Relaxed structures from a DFT study of interstitial Cl in a stack of amorphous HfO2 between Ru(0001) electrodes

They can include metastable forms and reference structures, such as a clean host or a free molecule. Learned potentials proposed many of the starting structures, and made any amorphous part.

A periodic cell (ClHf43O86Ru75), relaxed in r2SCAN:
205
Lattice="9.7515 0 0 0.3751 9.7442 0 0.8912 0.2495 27.3937" pbc="T T T"
Ru 9.477 0.319 0.024
Ru 2.323 0.96 0.031
Ru 7.587 2.28 0.026
Ru 8.319 4.798 0.047
Ru 9.088 7.392 0.009
Ru 0.414 2.825 0.105
Ru 3.843 0.484 2.03
Ru 6.457 1.137 2.011
Ru 4.586 3.096 2.013
Ru 2.714 5.069 1.977
Ru 5.329 5.719 1.986
Ru 7.954 6.341 2.027
Ru 0.84 6.983 2.019
Ru 3.475 7.641 1.991
Ru 6.1 8.295 1.979
Ru 8.703 8.931 2.04
Ru 1.599 9.588 2.046
Ru 9.088 1.778 2.113
Ru 1.961 2.439 2.131
Ru 7.22 3.728 2.113
Ru 9.851 4.404 2.1
Ru 9.458 0.26 4.206
Ru 2.355 0.916 4.197
Ru 4.969 1.565 4.167
Ru 7.59 2.201 4.192
Ru 0.462 2.876 4.204
Ru 3.094 3.57 4.166
Ru 5.701 4.218 4.151
Ru 8.356 4.848 4.189
Ru 1.246 5.498 4.184
Ru 3.85 6.129 4.163
Ru 6.463 6.786 4.164
Ru 9.1 7.43 4.191
Ru 1.971 8.074 4.195
Ru 4.603 8.725 4.174
Ru 7.21 9.368 4.18
Ru 3.821 0.463 6.345
Ru 6.464 1.127 6.311
Ru 9.104 1.776 6.347
Ru 1.979 2.446 6.299
Ru 4.577 3.105 6.257
Ru 7.206 3.746 6.266
Ru 9.845 4.401 6.319
Ru 2.726 5.052 6.325
Ru 5.343 5.72 6.346
Ru 7.97 6.321 6.324
Ru 3.472 7.64 6.33
Ru 6.07 8.288 6.346
Ru 1.575 9.592 6.346
Ru 0.84 7 6.358
Ru 8.697 8.937 6.368
Ru 4.964 1.633 8.338
Ru 7.549 2.233 8.293
Ru 3.119 3.543 8.299
Ru 5.707 4.177 8.338
Ru 2.323 0.935 8.435
Ru 0.554 2.878 8.361
Ru 8.381 4.736 8.359
Ru 1.235 5.479 8.444
Ru 6.528 6.808 8.425
Ru 9.078 7.385 8.388
Ru 1.974 8.107 8.38
Ru 4.535 8.718 8.43
Ru 7.125 9.413 8.417
Ru 9.434 0.219 8.478
Ru 3.844 6.118 8.48
O 1.59 2.105 10.14
Cl 6.12 2.737 10.188
O 8.891 3.639 10.268
O 7.618 7.084 10.342
O 6.811 9.78 10.485
O 1.272 5.318 10.624
O 9.176 0.222 10.803
O 3.726 5.882 10.759
Hf 2.148 7.271 10.94
Hf 8.923 5.552 11.028
Hf 2.723 3.767 11.147
Hf 5.681 6.278 11.126
Hf 4.459 0.185 11.221
Hf 9.65 2.099 11.285
Hf 8.148 8.728 11.568
O 3.909 2.099 11.668
O 7.037 4.934 11.675
O 9.938 7.385 11.668
O 2.999 9.027 11.701
O 5.74 8.118 11.913
O 1.201 3.227 12.327
O 3.503 4.252 12.931
O 9.206 4.944 12.996
O 2.259 7.002 13.148
O 5.362 6.026 13.215
O 7.992 7.116 13.157
O 9.133 1.802 13.339
O 4.472 0.304 13.364
O 7.592 9.536 13.392
O 6.206 3.092 13.691
Hf 4.333 2.462 13.756
Hf 7.213 4.78 13.751
Hf 10.038 6.679 13.788
Hf 2.83 9.287 13.801
O 2.221 1.555 13.939
Hf 6.198 7.945 13.956
Hf 3.578 5.85 14.325
Hf 0.81 2.963 14.369
O 10.437 8.78 14.394
O 1.484 5.014 14.612
O 4.251 7.926 14.644
Hf 8.382 0.615 14.834
O 6.766 6.187 15.204
O 8.603 3.914 15.267
O 4.22 4.214 15.307
O 4.355 1.61 15.711
O 9.558 6.63 15.819
O 6.445 8.69 15.893
O 2.674 9.469 15.891
O 9.857 1.584 15.99
O 7.279 1.56 16.217
O 2.583 6.772 16.189
O 1.919 3.137 16.288
O 8.853 8.952 16.493
Hf 4.651 9.47 16.484
Hf 1.118 8.351 16.555
Hf 1.334 5.131 16.693
Hf 7.61 7.092 16.769
Hf 4.02 3.166 16.987
Hf 7.949 3.383 17.067
O 5.933 3.588 17.705
O 5.322 6.535 17.673
Hf 0.985 1.946 17.846
O 3.079 4.8 17.857
O 7.848 5.376 17.86
Hf 7.447 0.295 17.958
O 5.484 0.684 17.99
O 9.917 3.951 17.955
O 1.001 6.688 18.097
O 3.87 8.792 18.173
O 1.064 9.631 18.189
O 3.004 1.818 18.283
Hf 3.343 6.826 18.378
O 8.501 1.972 18.494
O 7.479 8.124 18.527
Hf 6.012 5.22 18.984
Hf 4.323 0.789 19.663
Hf 9.601 5.515 19.729
O 4.308 6.06 20.048
O 2.431 7.578 20.055
O 8.626 9.761 20.075
O 7.343 6.152 20.229
Hf 1.023 9.017 20.22
O 1.558 4.827 20.317
O 10.407 1.59 20.41
O 8.457 3.949 20.374
O 5.542 8.766 20.418
O 9.512 7.44 20.467
O 6.152 1.457 20.63
O 5.62 4.08 20.652
Hf 7.464 8.117 20.705
Hf 8.336 2.002 20.817
O 3.198 9.737 20.797
O 3.608 2.472 20.884
Hf 3.241 4.561 21.295
Hf 4.02 7.783 21.387
Hf 7.027 5.031 21.973
Hf 2.01 1.454 22.068
Hf 5.329 2.427 22.229
O 5.904 6.86 22.179
O 1.23 9.297 22.227
O 2.965 6.238 22.427
O 7.313 3.034 22.461
O 8.893 5.662 22.464
O 2.029 3.452 22.704
O 7.71 8.599 22.747
O 8.874 1.284 22.754
O 4.781 4.254 22.926
O 3.979 1.159 22.998
O 4.075 8.344 23.368
Hf 9.434 9.109 23.584
O 6.964 5.345 24.089
O 10.387 7.396 24.055
Hf 6.195 7.474 24.123
O 1.719 1.285 24.156
Hf 2.655 6.9 24.301
Hf 7.996 2.231 24.369
O 5.991 2.362 24.439
Hf 9.137 5.79 24.408
O 9.368 3.679 24.469
Hf 3.54 0.237 24.743
Hf 1.652 3.257 24.715
Hf 5.345 4.3 24.943
O 4.608 6.307 25.037
O 1.601 5.336 25.067
O 8.467 0.428 25.195
O 7.961 7.382 25.164
O 5.693 9.105 25.238
O 3.567 3.49 25.301
O 2.605 8.595 25.388
Ru 5.873 1.87 27.335
Ru 2.024 5.671 27.312
Ru 4.721 6.354 27.268
Ru 7.442 7.023 27.266
Ru 5.512 9.011 27.314
Ru 8.168 9.682 27.312
Ru 3.89 3.73 27.374
Ru 6.663 4.416 27.389
Ru 2.835 8.368 27.388

A periodic cell (ClHf43O86Ru75), relaxed in r2SCAN:
205
Lattice="9.7515 0 0 0.3751 9.7442 0 0.8912 0.2495 27.3937" pbc="T T T"
Ru 9.465 0.313 0.029
Ru 2.308 0.952 0.037
Ru 7.572 2.273 0.03
Ru 5.759 4.157 -0.001
Ru 8.307 4.79 0.048
Ru 9.076 7.385 0.012
Ru 0.404 2.819 0.109
Ru 3.828 0.477 2.034
Ru 6.446 1.13 2.016
Ru 4.572 3.089 2.017
Ru 2.703 5.062 1.98
Ru 5.314 5.713 1.99
Ru 7.939 6.33 2.028
Ru 0.827 6.976 2.021
Ru 3.461 7.634 1.995
Ru 6.086 8.287 1.985
Ru 8.691 8.925 2.046
Ru 9.074 1.773 2.119
Ru 1.946 2.432 2.136
Ru 7.208 3.72 2.119
Ru 9.835 4.394 2.106
Ru 1.583 9.582 2.054
Ru 9.442 0.262 4.22
Ru 2.335 0.911 4.204
Ru 4.961 1.558 4.167
Ru 7.577 2.194 4.21
Ru 0.447 2.866 4.221
Ru 3.078 3.563 4.169
Ru 5.692 4.204 4.151
Ru 8.337 4.832 4.198
Ru 1.234 5.489 4.183
Ru 3.831 6.125 4.17
Ru 6.448 6.775 4.174
Ru 9.087 7.427 4.19
Ru 1.954 8.066 4.198
Ru 4.586 8.714 4.177
Ru 7.194 9.361 4.186
Ru 3.812 0.467 6.345
Ru 6.441 1.122 6.316
Ru 1.958 2.434 6.31
Ru 4.58 3.094 6.255
Ru 7.174 3.729 6.298
Ru 9.837 4.397 6.314
Ru 2.702 5.043 6.331
Ru 7.956 6.319 6.309
Ru 3.453 7.639 6.325
Ru 6.051 8.267 6.333
Ru 9.079 1.781 6.392
Ru 5.332 5.676 6.358
Ru 0.821 6.988 6.354
Ru 8.687 8.93 6.366
Ru 1.557 9.586 6.351
Ru 4.919 1.606 8.338
Ru 3.141 3.529 8.303
Ru 8.348 4.702 8.346
Ru 7.471 2.212 8.38
Ru 0.527 2.898 8.425
Ru 5.692 4.177 8.361
Ru 1.244 5.493 8.441
Ru 6.501 6.754 8.413
Ru 9.045 7.38 8.395
Ru 1.953 8.095 8.375
Ru 4.514 8.718 8.41
Ru 7.104 9.384 8.379
Ru 9.422 0.195 8.486
Ru 2.3 0.935 8.455
Ru 3.838 6.099 8.488
O 1.531 2.054 10.128
O 9.134 3.796 10.118
O 7.665 7.069 10.317
O 6.748 9.56 10.37
O 1.329 5.365 10.634
O 9.212 0.179 10.797
Cl 6.964 2.345 10.785
O 3.756 5.908 10.759
Hf 2.182 7.288 10.934
Hf 8.973 5.582 11.045
Hf 2.697 3.722 11.121
Hf 5.707 6.273 11.123
Hf 4.478 0.186 11.237
Hf 9.494 2.097 11.269
O 4.014 2.14 11.59
Hf 8.163 8.712 11.554
O 7.08 4.951 11.67
O 9.961 7.4 11.677
O 3.029 9.054 11.693
O 5.736 8.101 11.944
O 1.146 3.19 12.267
O 3.459 4.241 12.915
O 9.236 4.945 12.999
O 8.015 7.11 13.145
O 5.378 5.999 13.22
O 2.277 7.039 13.15
O 4.473 0.34 13.349
O 9.112 1.804 13.341
O 7.598 9.529 13.375
Hf 4.342 2.481 13.736
O 6.212 3.114 13.732
Hf 7.233 4.786 13.749
Hf 10.06 6.695 13.793
Hf 2.839 9.302 13.793
O 2.233 1.576 13.911
Hf 6.223 7.926 13.964
Hf 0.81 2.975 14.328
Hf 3.584 5.854 14.307
O 10.442 8.791 14.397
O 1.494 5.029 14.597
O 4.271 7.943 14.633
Hf 8.382 0.61 14.832
O 6.792 6.198 15.202
O 8.621 3.925 15.265
O 4.218 4.225 15.294
O 4.366 1.62 15.695
O 9.569 6.64 15.818
O 6.464 8.698 15.89
O 2.685 9.485 15.879
O 9.866 1.588 15.967
O 7.289 1.563 16.217
O 2.595 6.78 16.177
O 1.928 3.143 16.266
O 8.867 8.957 16.503
Hf 4.664 9.48 16.472
Hf 1.133 8.36 16.553
Hf 1.346 5.135 16.678
Hf 7.626 7.1 16.777
Hf 4.029 3.173 16.971
Hf 7.96 3.388 17.059
O 5.943 3.597 17.694
O 5.337 6.539 17.672
Hf 0.996 1.953 17.816
O 3.088 4.806 17.844
O 9.93 3.954 17.943
O 7.863 5.382 17.863
Hf 7.454 0.304 17.961
O 5.49 0.69 17.983
O 1.015 6.693 18.088
O 3.877 8.796 18.157
O 1.081 9.64 18.185
O 3.013 1.826 18.269
Hf 3.355 6.829 18.37
O 8.516 1.978 18.488
O 7.484 8.132 18.529
Hf 6.021 5.22 18.984
Hf 4.328 0.794 19.655
Hf 9.607 5.521 19.713
O 4.314 6.059 20.044
O 2.441 7.584 20.046
O 8.634 9.767 20.074
O 7.351 6.157 20.229
Hf 1.032 9.023 20.216
O 1.561 4.832 20.309
O 10.411 1.591 20.421
O 8.47 3.956 20.373
O 5.546 8.768 20.412
O 9.519 7.444 20.458
O 6.156 1.458 20.622
O 5.634 4.081 20.649
Hf 7.47 8.122 20.706
Hf 8.349 2.009 20.814
O 3.203 9.741 20.791
O 3.612 2.477 20.879
Hf 3.238 4.564 21.293
Hf 4.026 7.786 21.383
Hf 7.036 5.035 21.973
Hf 2.017 1.455 22.068
Hf 5.334 2.43 22.222
O 5.908 6.863 22.176
O 1.239 9.294 22.227
O 2.964 6.244 22.423
O 7.319 3.038 22.457
O 8.896 5.671 22.475
O 2.029 3.455 22.702
O 7.718 8.598 22.749
O 8.88 1.289 22.754
O 4.778 4.254 22.922
O 3.985 1.161 22.994
O 4.082 8.346 23.366
Hf 9.441 9.116 23.582
O 6.96 5.344 24.089
O 10.383 7.403 24.074
Hf 6.19 7.472 24.123
O 1.723 1.287 24.155
Hf 2.654 6.904 24.298
Hf 7.996 2.233 24.368
O 5.992 2.362 24.43
Hf 9.134 5.793 24.418
O 9.366 3.683 24.476
Hf 3.547 0.241 24.742
Hf 1.652 3.259 24.714
Hf 5.341 4.298 24.94
O 4.605 6.304 25.036
O 1.606 5.337 25.065
O 8.472 0.432 25.195
O 7.949 7.375 25.177
O 5.691 9.101 25.245
O 3.566 3.484 25.301
O 2.616 8.596 25.388
Ru 5.86 1.861 27.343
Ru 2.011 5.663 27.314
Ru 4.708 6.348 27.272
Ru 7.426 7.016 27.275
Ru 5.502 9.004 27.321
Ru 8.154 9.675 27.318
Ru 3.881 3.722 27.378
Ru 2.824 8.363 27.39
